DFT results

At the ωB97M-V//ωB97X-D3(BJ) level, O2CH elimination from gaseous ZrCl3(O2CH)⁺ yielding ZrCl3⁺ (remark: not checked against measurements) shows a 0 K dissociation energy of 2.60 eV.
At the ωB97M-V//ωB97X-D3(BJ) level, the gas-phase dissociation HfMeF⁻ → HfF⁻ + CH3 (remark: not checked against measurements) shows a 0 K dissociation energy of 3.44 eV.
According to ωB97M-V//ωB97X-D3(BJ), the gas-phase dissociation AlMe2Cl⁻ → AlMe2 + Cl⁻ (remark: not checked against measurements) has a 0 K dissociation energy of 1.99 eV.
According to ωB97M-V//ωB97X-D3(BJ), the gas-phase dissociation BH2(NH3)⁻ (in loosely held pieces) → BH(NH3)⁻ (as loosely held pieces) + H (remark: not checked against measurements) has a 0 K dissociation energy of 5.99 eV.
According to ωB97M-V//ωB97X-D3(BJ), the gas-phase dissociation Ga(NEt2)2⁺ → Ga(NEt2) + NEt2⁺ (rearranged) (remark: not checked against measurements) has a 0 K dissociation energy of 0.46 eV.
At the ωB97M-V//ωB97X-D3(BJ) level, anion dissociation (CF2Br⁻ → CF2⁻ + Br, gas phase) (remark: not checked against measurements) shows a 0 K dissociation energy of 3.45 eV.
At the ωB97M-V//ωB97X-D3(BJ) level, the breakup of the free negative ion GaF(OH)2⁻ into Ga(OH)2 and F⁻ fragments (remark: not checked against measurements) shows a 0 K dissociation energy of 2.91 eV.
At the ωB97M-V//ωB97X-D3(BJ) level, the gas-phase dissociation SiMe2Et⁺ → SiMeEt⁺ + CH3 (remark: not checked against measurements) shows a 0 K dissociation energy of 4.23 eV.
According to ωB97M-V//ωB97X-D3(BJ), the gas-phase dissociation AlMe(OH)⁺ → AlMe + OH⁺ (remark: not checked against measurements) has a 0 K dissociation energy of 10.35 eV.
According to ωB97M-V//ωB97X-D3(BJ), the gas-phase dissociation Ge(OH)(acac)⁻ → Ge(acac)⁻ + OH (acac: acetylacetonato) (remark: not checked against measurements; a ground state's spin is unsure) has a 0 K dissociation energy of 4.45 eV.
According to ωB97M-V//ωB97X-D3(BJ), the gas-phase dissociation MoOCl(OMe)⁺ → MoO(OMe) + Cl⁺ (remark: not checked against measurements) has a 0 K dissociation energy of 9.03 eV.
According to ωB97M-V//ωB97X-D3(BJ), the gas-phase dissociation Te(SH)2⁻ → Te(SH)⁻ + SH (remark: not checked against measurements) has a 0 K dissociation energy of 1.53 eV.